{"compound": "Mg3ZnO4 (magnesium zinc oxide)", "space_group": "No. 166", "method": "r2SCAN", "ionisation energy of a hydrogen-like donor [meV]": 45.7, "donor Bohr radius [Å]": 12.6, "effective static dielectric constant seen by a point charge": 12.4}
{"compound": "Mg2In2Te5", "space_group": "P-3m1", "method": "r²SCAN+rVV10", "ionisation energy of a hydrogen-like donor [meV]": 8.1, "donor Bohr radius [Å]": 59.9, "effective static dielectric constant seen by a point charge": 14.9}
{"compound": "MgGa2GeN4", "space_group": "No. 121", "method": "LDA", "ionisation energy of a hydrogen-like donor [meV]": 35.3, "donor Bohr radius [Å]": 21.4, "effective static dielectric constant seen by a point charge": 9.5}
{"compound": "Cd3BeSe4 (cadmium beryllium selenide)", "space_group": "No. 215", "method": "r²SCAN+rVV10", "ionisation energy of a hydrogen-like donor [meV]": 21.7, "donor Bohr radius [Å]": 34.4, "effective static dielectric constant seen by a point charge": 9.6}
{"compound": "olivine-type cadmium orthogermanate", "space_group": "No. 62", "method": "r2SCAN", "ionisation energy of a hydrogen-like donor [meV]": 51.6, "donor Bohr radius [Å]": 15.3, "effective static dielectric constant seen by a point charge": 9.1}
{"compound": "Ga2SiI8", "space_group": "No. 12", "method": "r²SCAN+rVV10", "ionisation energy of a hydrogen-like donor [meV]": 154.62, "donor Bohr radius [Å]": 5.7, "effective static dielectric constant seen by a point charge": 8.8}
{"compound": "MgCd2S3 (magnesium cadmium sulfide)", "space_group": "No. 36", "method": "r²SCAN+rVV10", "ionisation energy of a hydrogen-like donor [meV]": 54.8, "donor Bohr radius [Å]": 16.9, "effective static dielectric constant seen by a point charge": 7.8}
{"compound": "In2SeS2", "space_group": "No. 109", "method": "r²SCAN+rVV10", "ionisation energy of a hydrogen-like donor [meV]": 72.4, "donor Bohr radius [Å]": 13.3, "effective static dielectric constant seen by a point charge": 7.6}
{"compound": "Rb2WO4", "space_group": "C2/m", "method": "r2SCAN", "ionisation energy of a hydrogen-like donor [meV]": 330.18, "donor Bohr radius [Å]": 4.2, "effective static dielectric constant seen by a point charge": 6.1}
{"compound": "GaAl3N4", "space_group": "Pm", "method": "r2SCAN", "ionisation energy of a hydrogen-like donor [meV]": 60.3, "donor Bohr radius [Å]": 13.9, "effective static dielectric constant seen by a point charge": 8.5}
{"compound": "SrY2Se4 (strontium yttrium selenide)", "space_group": "No. 62", "method": "r²SCAN+rVV10", "ionisation energy of a hydrogen-like donor [meV]": 43.1, "donor Bohr radius [Å]": 10.7, "effective static dielectric constant seen by a point charge": 15.5}
{"compound": "palladium(II) sulfite", "space_group": "No. 11", "method": "r²SCAN+rVV10", "ionisation energy of a hydrogen-like donor [meV]": 285.3, "donor Bohr radius [Å]": 3.82, "effective static dielectric constant seen by a point charge": 6.6}
{"compound": "chalcopyrite BeGeN2", "method": "r2SCAN", "ionisation energy of a hydrogen-like donor [meV]": 72.1, "donor Bohr radius [Å]": 10.9, "effective static dielectric constant seen by a point charge": 9.1}
{"compound": "SrAu2SnS4", "space_group": "I222", "method": "r2SCAN", "ionisation energy of a hydrogen-like donor [meV]": 50.1, "donor Bohr radius [Å]": 12.0, "effective static dielectric constant seen by a point charge": 12.6}
{"compound": "Mg2CdZn2S5", "space_group": "P1", "method": "r2SCAN", "ionisation energy of a hydrogen-like donor [meV]": 62.8, "donor Bohr radius [Å]": 15.0, "effective static dielectric constant seen by a point charge": 7.7}
{"compound": "SiAsS", "space_group": "No. 2", "method": "r²SCAN+rVV10", "ionisation energy of a hydrogen-like donor [meV]": 192.0, "donor Bohr radius [Å]": 4.8, "effective static dielectric constant seen by a point charge": 7.9}
{"compound": "Rb2SnAs2 (rubidium tin arsenide)", "space_group": "No. 72", "method": "r²SCAN+rVV10", "ionisation energy of a hydrogen-like donor [meV]": 31.8, "donor Bohr radius [Å]": 23.5, "effective static dielectric constant seen by a point charge": 9.9}
{"compound": "Sr2GeSe4", "space_group": "Ama2", "method": "r²SCAN+rVV10", "ionisation energy of a hydrogen-like donor [meV]": 64.5, "donor Bohr radius [Å]": 10.5, "effective static dielectric constant seen by a point charge": 11.0}
{"compound": "niningerite (magnesium monosulfide)", "method": "r2SCAN", "ionisation energy of a hydrogen-like donor [meV]": 30.3, "donor Bohr radius [Å]": 16.5, "effective static dielectric constant seen by a point charge": 14.3}
{"compound": "Al2GeS", "space_group": "No. 122", "method": "r²SCAN+rVV10", "ionisation energy of a hydrogen-like donor [meV]": 36.6, "donor Bohr radius [Å]": 16.2, "effective static dielectric constant seen by a point charge": 12.1}
{"compound": "SiTeS", "space_group": "I212121", "method": "r²SCAN+rVV10", "ionisation energy of a hydrogen-like donor [meV]": 99.5, "donor Bohr radius [Å]": 8.3, "effective static dielectric constant seen by a point charge": 8.7}
{"compound": "BeGeAs2", "space_group": "No. 122", "method": "r2SCAN", "ionisation energy of a hydrogen-like donor [meV]": 29.8, "donor Bohr radius [Å]": 19.6, "effective static dielectric constant seen by a point charge": 12.2}
{"compound": "tungsten sulfide selenide", "space_group": "No. 164", "method": "r²SCAN+rVV10", "ionisation energy of a hydrogen-like donor [meV]": 64.6, "donor Bohr radius [Å]": 10.5, "effective static dielectric constant seen by a point charge": 10.7}
{"compound": "Rb2AuSb", "space_group": "Cmcm", "method": "r²SCAN+rVV10", "ionisation energy of a hydrogen-like donor [meV]": 63.1, "donor Bohr radius [Å]": 11.2, "effective static dielectric constant seen by a point charge": 10.6}